At the DD-PBE0 on HSE06 geometries level, Sc on Al's site next to a vacancy of N in wurtzite AlN [P63mc] (charge +2, spin 1/2, about Cs symmetry, nucleus: N with 4 Al at 1.82 to 1.91 Å, 4.71 Å from the atom with the most spin, mean of 2 alike) shows a ¹⁴N isotropic hyperfine coupling constant of 3.84 MHz, an axial part b of the ¹⁴N hyperfine interaction (A∥ = a_iso + 2b) of 1.31 MHz, an e²Qq/h (¹⁴N) of 0.29 MHz and an integrated spin magnetization in the atom's Voronoi volume of 0.025 electrons.

According to DD-PBE0 on HSE06 geometries, Ta on Hf's site next to interstitial H in HfO2 [Pca21] (charge -3, spin 1/2, about C1 symmetry) (remark: the electron may be partly the host's own) has a sum of H atomic spin populations of 0.07 electrons, a sum of Hf atomic spin populations of 0.06 electrons, a sum of O atomic spin populations of 0.23 electrons and a sum of Ta atomic spin populations of 0.65 electrons.

According to RPBE, 3-atom niobium cluster on the (111) surface of rhodium (lowest form found, unreacted with the surface) (remark: the same calculation in r2SCAN+rVV10 missed its lab check) has a cluster binding energy per atom vs. separated adatoms on the surface (positive = bound) of -0.23 eV, an energy to remove one atom from the cluster as an isolated adatom of -0.34 eV, an E/atom above the bulk metal of 0.24 eV and an E_b/n relative to isolated gas-phase atoms (positive = bound) of 6.14 eV.

At the ωB97M-V//ωB97X-D3(BJ) level, the gas-phase dissociation Sc(NEtMe)2(OH)⁻ → Sc(NEtMe)2⁻ + OH (remark: not checked against measurements) shows a dissociation energy at 0 K of 5.14 eV.

At the HSE06-D3(BJ)//r2SCAN+rVV10 level, the reaction Sn* + CO(g) → Sn(CO)* at a top Sn atom (originally bonded to 5 O and 1 F) on fluorinated (110) face of rutile-phase SnO₂ carrying 9.3 fluorine atoms per square nanometer (1.29 nm² cell) (remark: not checked against measurements; a state may be metastable; sensitive to the slab's thickness) shows a ΔE_rxn for the ligand-uptake step of 1.31 eV.

According to DFT (r2SCAN), N substituting for O near the a-SiO₂/a-InGaZnO₄ interface (3.0 Å into the amorphous InGaZnO4 from interface 1, at a site bonded to 1 Ga + 1 In + 2 Zn, Fermi level at the VBM of amorphous InGaZnO4, against N2 molecules and O2 molecules) (remark: one site in one model; includes a wider rearrangement of the stack; an unsure charge correction; its depth differs with its charge; not checked against measurements) has a formation energy for a defect charge of +3 of 1.43 eV.

According to DD-PBE0 on HSE06 geometries, the Zn(Ga)–F(N) center in wurtzite GaN (charge 0, spin 1/2, about C1 symmetry, nucleus: Ga with 4 N at 1.94 to 1.95 Å, 3.16 Å from the atom with the most spin) (remark: this charge is never the stable one) has a C_Q(⁶⁹Ga) of -2.96 MHz and an integrated spin magnetization in the atom's Voronoi volume of 0.010 electrons.

According to hybrid DFT (HSE06), an O vacancy with Mg in place of Hf beside it near the interface of amorphous HfO2 on amorphous In2O3 (0.6 Å into the amorphous In2O3 from interface 1) (remark: one site in one model; one charge is only metastable; the glass itself may hold the carrier; a nearby site is lower; a lower state of another sort isn't counted; this method missed its lab check) has a (0/-2) charge transition level above the a-In₂O₃ VBM of 2.76 eV.

At the DFT (r2SCAN) level, interstitial As at the 90° Shockley partial in Si [Fd-3m] (Burgers vector 1/6⟨112⟩, line along ⟨110⟩, glide plane (111), core structure: glide set, with the double-period reconstruction, one defect per 15.4 Å of line) shows a d_NN(As) at the dislocation core, q = 0 of 2.33 Å, a q_Löwdin(As) at the dislocation core, defect charge q = 0 of -0.12 e, a distance of the lowest-energy site from the dislocation core centre, charge state 0 of 0.6 Å and an excess Voronoi volume of its most stable site in the clean dislocation core, for charge state 0 of 0.2 %.

At the r2SCAN on r2SCAN+rVV10 geometries level, reacted acetylacetone (enol) (split into C5H7O2 (on C) and H (on C)) on bare diamond(100) with an (2×1) reconstruction of symmetric dimers (coverage 0.99 per nm²) (remark: other products may be lower) shows an adsorption-induced vacuum level shift ΔE_vac (relative to the surface without adsorbate) of -0.76 eV.

According to r2SCAN on HSE06 geometries, the C(P)–C(P) center in zinc-blende InP [F4̄3m] (charge +1, spin 1/2, about Cs symmetry, nucleus: P with 4 In at 2.54 to 2.61 Å, 4.88 Å from the atom with the most spin, mean of 2 alike) (remark: this charge is never the stable one; the isotropic part lacks core polarization) has a ³¹P isotropic hyperfine interaction a_iso of 88.3 MHz and an anisotropic part of the ³¹P hyperfine tensor, (A∥ − a_iso)/2 of 9.15 MHz.

At the LAK ΔSCF on r2SCAN geometries level, a Hf atom (bonded to 5 O at 1.98 to 2.24 Å and 2 Pt at 3.03 to 3.06 Å; 3.6 Å from the defect's centre; 3.0 Å into the monoclinic HfO2(010) from the electrode's outer plane) at C on O's site (1.3 Å outside the electrode's outer plane) in a stack of monoclinic HfO2(010) between Pt(111) electrodes (remark: atoms' shifts narrowly missed their lab check; one small model of the interface; atoms move off their sites; the frozen core made Hf's shifts 21% too large in test molecules) shows a change in the same atom's Hf 4f binding energy on introducing the defect of 0.14 eV.

According to r2SCAN on HSE06 geometries, the Li(Ga)–Al(Ga) center in β-Ga₂O₃ (charge 0, spin 1, on the Ga site with 4 O at a mean 1.84 Å and the Ga site with 6 O at a mean 2.00 Å, about C1 symmetry, nucleus: Al with 6 O at 1.88 to 1.99 Å, part of the defect, 3.65 Å from the atom with the most spin) has a ²⁷Al nuclear quadrupole coupling constant (NQCC) of 2.56 MHz and an integrated spin magnetization in the atom's Voronoi volume of -0.007 electrons.

At the r2SCAN+rVV10 level, a free-standing (001) film of 6 cation layers cut from polar orthorhombic (Pca21) Hf0.5Zr0.5O2 (polar axis c, Hf and Zr in alternate planes, 1×2 cell, with 2 × (OH⁻ added on the positive face and H⁺ added on the negative face), doped with 2 In for Hf and 1 O vacancy per 53 Å² cell, dopants in the middle layers) (remark: not checked against measurements; includes a rearrangement of a face; sensitive to the arrangement of H; its sign can depend on which middle layer the dopants took) shows a vacuum-level offset of the doped film minus that of the undoped film (positively polarized surface relative to negatively polarized surface) of -1.26 eV.

According to PBEsol on r2SCAN geometries, Bi on Ni's site in amorphous Ni50Zr50 (mean over sites) (remark: not checked against measurements; a learned potential made the glass; only 1 site gave a value; sites were chosen for an easy hop of the host's atom) has a solute–vacancy binding energy for an adjacent Ni vacancy (positive = attraction) of 0.18 eV and an E_m into a neighbouring V_Ni of 0.43 eV.

At the ωB97X-D3(BJ) level, the transition state for the gas-phase ligand-exchange reaction Co(CH₂CHCH₂)(CO)₃ + TiCl₄ → CoCl(CO)₃ + Ti(CH₂CHCH₂)Cl₃ (triplet path, step 2 of 2) shows a Co–C separation for the bond that undergoes scission in the reaction of 2.53 Å, a MBO(Co–C) for the bond broken during the reaction of 0.45, a Ti–Cl separation for the bond that undergoes scission in the reaction of 2.39 Å, a MBO(Ti–Cl) for the bond broken during the reaction of 0.71, a Co–Cl separation for the bond created by the reaction of 2.41 Å and a Mayer bond order (MBO) of the Co–Cl bond created during the reaction of 0.44.

According to binary-encounter-Bethe (BEB) theory on G0W0 levels//ωB97X-D3(BJ), gaseous AsH(CF3) (name: hydrido(trifluoromethyl)arsenic) (remark: not checked against measurements) has an electron energy at which the ionization cross section peaks of 92 eV.

According to r2SCAN+rVV10, the reaction Si-Si + H2 → Si-H + H-Si of one molecule with one Si-Si bond in Si-rich a-SiN:H with 13 at.% H (Si₅₂N₅₆H₁₆ model) (at one 2.43 Å bond picked as typical, with the attacked Si bonded to 1 H, 2 N and 1 Si, and the leaving Si to 3 N and 1 Si at angles of 91°, 98° and 145° to the bond) (remark: the glass is a bond-switching model) has a zero-point correction ΔE_ZPE for the intact molecule adjacent to the bond before reaction (vs. isolated molecule and pristine glass) of 0.08 eV and a ZPE correction to the reaction energy (from the gas-phase molecule and pristine glass) of 0.24 eV.

At the PBEsol on HSE06 geometries level, the Hf(Zr)–Ge(Zr) center in monoclinic ZrO₂ [P2₁/c] (charge +1, spin 1/2, about C1 symmetry, nucleus: O with 3 Zr at 2.15 to 2.27 Å and 1 Hf at 2.26 Å, 2.52 Å from the atom with the most spin) shows an isotropic ¹⁷O HFCC of -4.51 MHz, an anisotropic ¹⁷O hyperfine coupling constant b (A∥ = a + 2b) of -4.89 MHz, a ¹⁷O C_Q of -0.62 MHz and an integrated spin magnetization in the atom's Voronoi volume of 0.029 electrons.

At the r2SCAN on r2SCAN+rVV10 geometries level, a free-standing (111) slab of monoclinic (P21/c) Hf₀.₅Zr₀.₅O₂ with 6 cation layers (Hf and Zr in alternate planes, bare, doped with 2 La for Hf and 1 O vacancy per 49 Å² cell, dopants in the second cation layer) (remark: the same calculation in r2SCAN+rVV10 missed its lab check) shows a segregation energy relative to the film center (negative if favorable) of -0.726 eV per La.

According to DFT (r2SCAN), interstitial Cl in TaN [P-6m2] (most stable site, Cl takes a site of N and pushes that atom out, Cl next to 6 Ta and 4 N, host N displaced off the lattice sites) has a shortest Cl-Ta interatomic distance of 2.25 Å, a shortest Cl-N interatomic distance of 2.30 Å and a Cl–vacancy distance (vacancy on the nearest ideal N site) of 0.14 Å.

At the DFT (r2SCAN) level, the V_Os–P complex in OsAl [Pm3̄m] (P next to 7 Os and 4 Al, one Al atom moved from its own site to a site of Os) (remark: rough, from a coarse k-mesh) shows an Ω_rel of 0.3 Å³.

According to a mean-field microkinetic model on optB88-vdW//rev-vdW-DF2 (worse than guessing on published processes), thermal ALD of Pt on Pt(111) from CpPtMe3, then H₂ (doses: 10 Pa for 2 s then 100 Pa for 10 s, with 5 s purges) (remark: this model missed its lab check; the precursor already loosens a ligand as it lands; the model has no sink for the precursor's carbon, so any that stays limits growth; self-limited growth, with solid C favoured) has a net areal density of Pt atoms added per cycle at 100 °C of 0.52 atoms/nm² and a net areal density of Pt atoms added per cycle at 400 °C of 1.2 atoms/nm².

According to HSE06 ΔSCF on r2SCAN+rVV10 geometries, a surface O atom (bonded to Cu, and to C and Ga of the adsorbate; 0.8 Å above the adsorbate-free surface's top heavy atom) beside reacted GaEt3 (split into C4H10Ga (on O) and C2H5CuO (with CuO from the slab, with no bond to the surface)) on bare Cu₂O (111) substrate (coverage 0.81 per nm²) (remark: its lab check passed, but had no case like this; another termination may be more stable; the surface is metastable, as it has a lower form; includes a rearrangement of the slab; other products may be lower) has a binding energy E_b of the oxygen 1s level with respect to the vacuum level of the surface without adsorbates (calibrated to one measured line) of 536.02 eV and a binding energy offset of the oxygen 1s photoemission peak from the substrate's own peak of 0.35 eV.

According to ωB97X-D3(BJ), the transition state of the gas-phase protolysis SiCl3CH3 + HCl → SiCl4 + CH4 (singlet path) has a Si-C distance (breaking bond) of 2.09 Å, a Mayer bond order of the breaking Si–C bond of 0.69, a H-Cl distance (breaking bond) of 1.69 Å, a Mayer bond order of the breaking H–Cl bond of 0.34, a forming Si–Cl bond length of 2.45 Å and a Si–Cl Mayer bond order (forming bond) of 0.63.

At the HSE06 on r2SCAN+rVV10 geometries level, antipolar orthorhombic (Pbca) HfO2 with Sc on 6.25% of the cation sites and compensating vacancies on 1.56% of the O sites (clamped to the polar phase's (001) plane at 0% biaxial strain, in its own lowest orientation, one quasi-random Hf30Sc2O63 cell) (remark: not checked against measurements) shows a ΔE vs. polar Pca21 film of -10.5 meV per formula unit.

According to RPBE at r2SCAN's lattice, Al on Y's site next to Al on Y's site in cubic Y2O3 [Ia-3] (charge 0, C1 symmetry, local vibrational mode: the 3rd highest of 3, mostly of atoms other than the defect's Al and Al) (remark: its lab check passed, but had no case like this; the structure may be metastable in r2SCAN; may lie within the host's longitudinal optical band) has a harm. freq. of 619 cm^-1.

According to DD-RSH-CAM, Fe(Mg) in MgZnO₂ [Pmc2₁] (an ordered alloy) (remark: this method missed its lab check on levels) has an E_ZPL (hole capture, initial charge 0) of 4.65 eV, a Franck-Condon shift d_FC for capture of a hole by a center of charge 0 of 1.30 eV, an average phonon energy for hole capture in charge state 0 of 70 meV, a Huang–Rhys factor S (lower bound, hole capture, q = 0) of 18.6, a classical activation energy for non-radiative capture of a hole by the defect with charge 0 of 2.15 eV and an emission maximum assuming radiative hole capture by a center of charge 0 of 3.35 eV.

According to HSE06 on r2SCAN geometries, β-phase Ga₂O₃ (C2/m) at a doping level of 3.2×10²¹ cm⁻³ (I substituting for 5.56% of the O atoms) (periodic array of neutral dopants, site beside 3 Ga (1 of them tetrahedral), at the undoped r2SCAN lattice, no spin-orbit coupling) (remark: not checked against measurements) has a n/N_D of 1 and a computed host bandgap before doping of 4.151 eV.

At the RPBE//rev-vdW-DF2 level, H elimination from adsorbed SiHF₃ to adsorbed SiF₃ on Si-terminated ZrSi₂(021) (lattice axes c < a < b) shows a forward barrier E_a,fwd, referenced to the adsorbed reactant of 0.53 eV and a transition-state level on the energy profile, with the gas-phase reactant as zero of 0.60 eV.

At the r2SCAN ΔSCF level, the Va(O)–Mg(Sc) center in bixbyite Sc₂O₃ (charge +1, on the Sc site with 6 O at 2.08 to 2.16 Å, atom: O with 3 Sc at 2.06 to 2.14 Å and 1 Mg at 2.11 Å, 2.1 Å from the defect) (remark: such values missed their lab check) shows an O 1s BE shift vs. pristine crystal of 0.18 eV, an initial-state O 1s binding-energy shift with respect to the pristine crystal of 0.15 eV and a final-state relaxation contribution to the O 1s BE shift from the perfect-lattice value of 0.03 eV.

At the DFT (r2SCAN) level, ZnO (P63mc) with Sc on 1.39% of the Zn sites (5.9×10²⁰ cm⁻³) (periodic array of neutral dopants, at the undoped r2SCAN lattice, no spin-orbit coupling) (remark: not checked against measurements) shows a Fermi energy measured from the bottom of the conduction band of 0.854 eV.